DFT results

Compound	Case	Functional	Remark	Result
gaseous SnMe3(NSi2H6)⁻	doublet, anion of: (disilylamido)trimethyltin	ωB97X-D3(BJ)	the ion is at best metastable	shortest distance from the central tin atom to a ligand carbon atom 2.171 angstrom; max. central atom-ligand distance d(Sn-C) 2.262 angstrom; interatomic distance d(Sn-N) 2.350 angstrom; θ_min(C–Sn–C) 98 °; widest angle at tin between two Sn–C bonds 103 °; smallest angle between Sn–C and Sn–N bonds at the same Sn atom 92 °
gaseous SnMe3(vinyl)	-	PBE0-D3(BJ)	-	smallest Sn-C interatomic distance, central atom to ligand 2.136 angstrom; longest center-to-ligand Sn-C distance 2.148 angstrom; IAO atomic charge at the Sn center 1.18 e; Q_Bader of the central Sn 1.62 e
gaseous Sn(EtCp)2	-	PBE0-D3(BJ)	-	smallest Sn-C interatomic distance, central atom to ligand 2.531 angstrom; longest center-to-ligand Sn-C distance 2.878 angstrom; IAO atomic charge at the Sn center 0.73 e; Q_Bader of the central Sn 1.01 e
gaseous SnCp(OH)⁻	doublet, rearranged, anion of: (cyclopentadienyl)(hydroxo)tin	ωB97X-D3(BJ)	-	d_min(Sn–C) 2.483 angstrom; interatomic distance d(Sn-O) 2.070 angstrom
gaseous SnCp2⁻	doublet, rearranged, anion of: bis(cyclopentadienyl)tin	ωB97X-D3(BJ)	-	d_min(Sn–C) 2.503 angstrom